Computed values

formula	space group	functional	remark	energy of formation [eV/atom]
Ni6Rh3ScY2	C2/m	DFT-PBEsol	-	-0.34
Ir7In	Fm-3m	SCAN	-	0.07
AgRhMg4	P4/mmm	WC	-	-0.29
AgK2Sb	Cmcm	DFT-PBEsol	-	-0.38
Ti2HfGeC4	P3m1	PET-OMat-S (machine-learned potential)	-	-0.07
Mg5Se4Te	R3m	SevenNet-0 (machine-learned potential)	-	-1.17
ZrSi3C4	R3m	optB88-vdW	doubtful: it includes the strain energy of another functional's geometry	-0.15
CuAu2SiTe4	I-4	DFT-PBEsol	-	-0.02
InB4NSb4	R3m	DFT-PBEsol	-	0.26
SnAu4Ge3As4	P1	rev-vdW-DF2	doubtful: it includes the strain energy of another functional's geometry	-0.02
BaPdO3	P63mc	MACE-MPA-0 (machine-learned potential)	-	-1.57
Pt3Ni2Au	P4/mmm	AM05	-	-0.03
Ag8Au3Cu	C2/m	r²SCAN+D3(BJ)+SOC	-	-0.02
TiW2HfO8	Imm2	LAK	doubtful: it includes the strain energy of another functional's geometry	-2.76
Pb2MgI6	C2/m	DFT (LDA)	-	-1.09
Mg2CaN2O8	P-3	r²SCAN+rVV10	-	-1.44
La4GeP	P4/mmm	MS-PBEl	doubtful: it includes the strain energy of another functional's geometry	-0.79
AgCaGe	P63/mmc	DFT-HSE06	doubtful: it includes the strain energy of another functional's geometry	-0.40
InAlSe2	C2/c	DFT-PBEsol	-	-0.64
HgMgTe2	C2/m	MACE-MPA-0 (machine-learned potential)	-	-0.45
Sn2Sb3As3	Fmm2	r²SCAN+SOC	-	0.02
MoNb	Imma	AM05	-	-0.12
CuW	P-1	DFT (LDA)	doubtful: it includes the strain energy of another functional's geometry	0.39
Mg2CdZnTe4	Pmm2	DFT-HSE06	-	-0.81